Computed values

bare Rh(111), ordered monolayer of the amine C6H7N (R-NH2 → RNH2*, R = phenyl) by rev-vdW-DF2 (remark: this kind of calculation missed its lab check; at one density or more, not every molecule is bonded to the surface) → surface coverage that minimizes the energy per molecule (out of 3.22, 4.02 and 4.6) 3.22 molecules/nm²
β-Mo$_2$N, clean (001) surface, ordered monolayer of the carboxylic acid C9H18O2 (R-COOH → RCOO* + ½ H2, R = octyl) by rev-vdW-DF2 (remark: this kind of calculation missed its lab check; r2SCAN+rVV10's magnetism here may be an artefact) → most favorable packing density by energy per molecule (3.69 or 5.54) 5.54 molecules/nm²
bare AlN(10-10), ordered monolayer of the thiol C6H6S (R-SH → RS* + H*, R = phenyl, H* on a surface anion) by optB88-vdW on rev-vdW-DF2 geometries (remark: this kind of calculation missed its lab check) → surface coverage that minimizes the energy per molecule (out of 2.59, 3.24 and 4.32) 2.59 molecules/nm²
(111) face of bare iridium, ordered monolayer of the phosphonic acid C18H39O3P (R-PO(OH)2 → RPO3H* + ½ H2, R = octadecyl) by BEEF-vdW on rev-vdW-DF2 geometries (remark: this kind of calculation missed its lab check; at one density or more, a proton has passed between the heads, so the equation gives their average form) → surface coverage that minimizes the energy per molecule (out of 3.93, 4.49 and 5.24) 3.93 molecules/nm²
clean α-Al$_2$O$_3$(1-102) surface, ordered monolayer of the thiol C18H38S (R-SH → RS* + H*, R = octadecyl, H* on a surface anion) by optB88-vdW on rev-vdW-DF2 geometries (remark: this kind of calculation missed its lab check) → most favorable packing density by energy per molecule (2.74 or 4.11) 4.11 molecules/nm²
bare Al(111), ordered monolayer of the sulfonic acid C8H18O3S (R-SO3H → RSO3* + ½ H2, R = octyl) by optB88-vdW on rev-vdW-DF2 geometries (remark: this kind of calculation missed its lab check) → surface coverage that minimizes the energy per molecule (out of 3.63, 4.15 and 4.84) 4.15 molecules/nm²
uncoated rutile-phase SnO$_2$(110), ordered monolayer of the carboxylic acid C12H25NO2 (R-COOH → RCOO* + H*, R = 11-aminoundecyl, H* on a surface anion) by r²SCAN+rVV10 on rev-vdW-DF2 geometries (remark: this kind of calculation missed its lab check; sensitive to the slab's thickness; at one density or more, not every molecule is bonded to the surface; at one density or more, protons moved, so the layer isn't quite the equation's product) → surface coverage that minimizes the energy per molecule (out of 2.33, 3.11 and 4.66) 2.33 molecules/nm²
(110) face of bare tantalum, ordered monolayer of the phosphonic acid C12H11O3P (R-PO(OH)2 → RPO3H* + ½ H2, R = biphenyl-4-yl) by BEEF-vdW on rev-vdW-DF2 geometries (remark: this kind of calculation missed its lab check; at one density or more, a proton has passed between the heads, so the equation gives their average form) → surface coverage that minimizes the energy per molecule (out of 3.72, 4.35 and 5.21) 3.72 molecules/nm²